Q: What does DFT (LDA) give for GaInZn2Rh8Sc4 in I4/mmm?
A: The DOS near E_F (about ±0.4 eV) is 0.343 states/eV per atom.

Q: What does GFN1-xTB (tight binding) give for gamma-Ti3O5 in C2/c (-2.4% uniaxial strain along [100])?
A: The DOS near E_F (about ±0.4 eV) is 1.371 states/eV per atom, the strain energy is 2.812 meV/atom and the tension-positive uniaxial stress is -3.993 GPa.

Task: estimate the DFT-PBEsol result for CoTe in I-4m2.
Answer: DOS near E_F (about ±0.4 eV) 1.148 states/eV per atom

Q: What does DFT-PBEsol give for CuCr5Se8 in F-43m (+1.2% biaxial strain in the (001) plane)?
A: The DOS near E_F (about ±0.4 eV) is 0.300 states/eV per atom, the electron spin polarization in an energy window around E_F is 92.15 %, the largest on-site spin moment is 3.302 Bohr magnetons, the strain energy is 1.278 meV/atom and the average of the two in-plane principal stresses (tension taken as positive) is 0.820 GPa.

Task: estimate the rev-vdW-DF2 result for WNb2TaSe8 in Pmm2.
Answer: DOS near E_F (about ±0.4 eV) 0.604 states/eV per atom

Q: What does BEEF-vdW give for GaZn2Pd4Mg in Amm2?
A: The DOS near E_F (about ±0.4 eV) is 0.314 states/eV per atom.

Q: What does DFT (LDA) give for SnCo8 in I4/mmm (FM ordering)?
A: The DOS near E_F (about ±0.4 eV) is 1.134 states/eV per atom, the electron spin polarization in an energy window around E_F is -40.05 % and the largest on-site spin moment is 1.398 Bohr magnetons.

Q: What does DFT-r2SCAN give for Re2S2TeSe in Imm2?
A: The DOS near E_F (about ±0.4 eV) is 0.140 states/eV per atom.

Task: estimate the SG4 result for Ta5Zn3 in I4/mcm (remark: doubtful: the average over energy may be far from the value at the Fermi level itself, and can even change the other way).
Answer: DOS near E_F (about ±0.4 eV) 0.766 states/eV per atom

Q: What does v2-sregTM give for Fe2TlTe3 in Cmcm?
A: The DOS near E_F (about ±0.4 eV) is 0.661 states/eV per atom, the electron spin polarization in an energy window around E_F is -0.61 % and the largest on-site spin moment is 2.085 Bohr magnetons.

Task: estimate the DFT-PBEsol result for Pd5FeSb in P4/mmm ([110] axis strained uniaxially by -0.75%).
Answer: DOS near E_F (about ±0.4 eV) 0.541 states/eV per atom, largest on-site spin moment 3.416 Bohr magnetons, strain energy 0.497 meV/atom and tension-positive uniaxial stress -1.315 GPa

Task: estimate the DFT (LDA) result for Ge6Si5C5 in Cm (at 6 GPa).
Answer: DOS near E_F (about ±0.4 eV) 0.220 states/eV per atom

Task: estimate the HSEsol result for Ga4PdCo2Ir in C2/m (ordered variant in C2/m).
Answer: DOS near E_F (about ±0.4 eV) 0.261 states/eV per atom, electron spin polarization in an energy window around E_F -3.04 % and largest on-site spin moment 1.649 Bohr magnetons

Task: estimate the DFT (LDA) result for Tl2Te5 in Cmc21.
Answer: DOS near E_F (about ±0.4 eV) 0.259 states/eV per atom

Q: What does HSE06+D3(BJ) give for TiSe2 in Pa-3?
A: The DOS near E_F (about ±0.4 eV) is 0.410 states/eV per atom.

Q: What does AM05+U give for YPo in R-3m?
A: The DOS near E_F (about ±0.4 eV) is 0.669 states/eV per atom.

Task: estimate the r²SCAN+SOC result for CuNiLaNaAs2 in P-6m2 (+1.6% biaxial strain parallel to (0001), zero out-of-plane strain).
Answer: DOS near E_F (about ±0.4 eV) 0.545 states/eV per atom

Task: estimate the DFT-HSE06 result for Ir3Cr in Cmcm (remark: doubtful: a missing or small moment may come from starting with too little spin, or none).
Answer: DOS near E_F (about ±0.4 eV) 0.652 states/eV per atom

Q: What does DFT-r2SCAN give for C12H8N2Te4 in P-1?
A: The DOS near E_F (about ±0.4 eV) is 0.086 states/eV per atom.

Q: What does r²SCAN+D3(BJ) give for Hf3Te2Se in C2/m (in the Ti3Te2Se lattice)?
A: The DOS near E_F (about ±0.4 eV) is 0.504 states/eV per atom.

Q: What does DFT-r2SCAN give for MoTa2Si2C5 in P3m1 (ordered, space group P3m1, 36% unlike pairs)?
A: The DOS near E_F (about ±0.4 eV) is 0.387 states/eV per atom and the ΔE relative to the P3m1 ordered structure (43% unlike pairs) is -36.26 meV/atom.

Task: estimate the DFT (LDA) result for Ni4Ru2WNbSi10 in C2.
Answer: DOS near E_F (about ±0.4 eV) 0.296 states/eV per atom

Q: What does DFT-PBEsol give for NbMn8Fe3 in P3m1 (remark: doubtful)?
A: The DOS near E_F (about ±0.4 eV) is 1.278 states/eV per atom, the electron spin polarization in an energy window around E_F is -3.73 %, the modulus of rigidity (Hill average) is 109.1 GPa, the E_VRH is 281.6 GPa, the C11 is 388.6 GPa and the C12 is 157.0 GPa.

Task: estimate the DFT-PBEsol result for YZrTiNi9 in R3m (+2% biaxial strain in the (0001) plane, other dimensions held).
Answer: DOS near E_F (about ±0.4 eV) 1.131 states/eV per atom, strain energy 13.30 meV/atom and average of the two in-plane principal stresses (tension taken as positive) 7.813 GPa

Task: estimate the DFT-PBEsol result for Zr12Cu3Ni in I4/mmm.
Answer: DOS near E_F (about ±0.4 eV) 0.902 states/eV per atom, modulus of rigidity (Hill average) 44.33 GPa, E_VRH 117.7 GPa, C11 180.9 GPa, C12 64.64 GPa and C13 97.25 GPa

Task: estimate the DFT (LDA) result for Ru3Ba2O8 in C2/m ((001) biaxial strain, ε = -1.2%).
Answer: DOS near E_F (about ±0.4 eV) 0.661 states/eV per atom

Q: What does rev-vdW-DF2 give for ReW2TaS8 in Cm ([001] axis strained uniaxially by -1%)?
A: The DOS near E_F (about ±0.4 eV) is 0.367 states/eV per atom, the strain energy is 1.247 meV/atom and the tension-positive uniaxial stress is -1.982 GPa.

Task: estimate the r²SCAN+rVV10 result for CoTa in Pmma (in the TaIr lattice).
Answer: DOS near E_F (about ±0.4 eV) 1.060 states/eV per atom

Q: What does r²SCAN+rVV10 give for CrAl3 in I4/mmm?
A: The DOS near E_F (about ±0.4 eV) is 0.297 states/eV per atom and the largest on-site spin moment is 2.858 Bohr magnetons.

Task: estimate the DFT-PBEsol result for Bi3Ca7O2 in I4/mmm ((001) biaxial strain, ε = +1.6%).
Answer: DOS near E_F (about ±0.4 eV) 0.471 states/eV per atom, strain energy 2.529 meV/atom and average of the two in-plane principal stresses (tension taken as positive) 0.983 GPa

Task: estimate the DFT (LDA) result for Zn4Mg6Sr in P-6m2.
Answer: DOS near E_F (about ±0.4 eV) 0.390 states/eV per atom

Task: estimate the OFR2 result for MoNbC2 in P-62m (remark: doubtful: the average over energy may be far from the value at the Fermi level itself, and can even change the other way).
Answer: DOS near E_F (about ±0.4 eV) 0.581 states/eV per atom